Simulation summary

crystal	symmetry	case	functional	ionization potential [eV]
CuIn2AsS2	No. 119	(100) face, 4.1-Å-thick slab	r2SCAN+D3(BJ)	5.2